Calculations on trigonal GaAl5Sb3As3 (P3m1) with r²SCAN (remark: without LO-TO splitting) yield a highest zone-center phonon of 371 cm-1.
Calculations on BaGa2Te4 (Cccm) with HSE06 (remark: without LO-TO splitting) yield a highest zone-center phonon of 239 cm-1.
Calculations on Mg3Hf3NiPd5 (Cmm2) with PBEsol (remark: without LO-TO splitting) yield a highest zone-center phonon of 268 cm-1.
Calculations on ilmenite-type ZnSiO3 (R-3) with MACE-MPA-0 (machine-learned potential) (remark: without LO-TO splitting) yield a highest zone-center phonon of 746 cm-1.
With r²SCAN, we obtain for orthorhombic LaTaN2O (Pmc21) (remark: without LO-TO splitting) a highest zone-center phonon of 925 cm-1.
Calculations on monoclinic Pb2Sn2HgSe5 (Cm) with PBEsol (remark: without LO-TO splitting) yield a highest zone-center phonon of 197 cm-1.
With PET-MAD-S 1.6+D3(BJ) (machine-learned potential), we obtain for rhombohedral LaFClI (R3m) (-1.5% (0001) biaxial strain) (remark: without LO-TO splitting) a highest zone-center phonon of 320 cm-1.
With PBEsol, we obtain for MoB (I41/amd) (remark: without LO-TO splitting) a highest zone-center phonon of 672 cm-1.
Calculations on Ba2AuInO4 (P4/mmm) with PBEsol (remark: without LO-TO splitting) yield a highest zone-center phonon of 671 cm-1.
With PBEsol, we obtain for trigonal BePb2SSe2 (P-3m1) (remark: without LO-TO splitting) a highest zone-center phonon of 312 cm-1.
With r²SCAN, we obtain for zincblende magnesium telluride ([110] axis strained uniaxially by +1%) (remark: without LO-TO splitting) a highest zone-center phonon of 238 cm-1. When unstrained MgTe (phase not stated) is measured, the zone-centre TO phonon is 235 cm⁻¹ (300 K, Raman spectroscopy).
Calculations on tetragonal SnSi4 (I-4m2) with LDA (remark: without LO-TO splitting) yield a highest zone-center phonon of 481 cm-1.
With r²SCAN, we obtain for cubic CsRbNaAlH6 (F-43m) (remark: without LO-TO splitting) a highest zone-center phonon of 1467 cm-1.
With HSE06, we obtain for tetragonal Ta3TiW4 (P4/mmm) (remark: without LO-TO splitting) a highest zone-center phonon of 271 cm-1.
With PET-MAD-S 1.6 (machine-learned potential), we obtain for tetragonal InTiGa2 (P4/mmm) (remark: without LO-TO splitting) a highest zone-center phonon of 213 cm-1.
Calculations on Ti3Pb (P63/mmc) with PBEsol (remark: without LO-TO splitting) yield a highest zone-center phonon of 261 cm-1.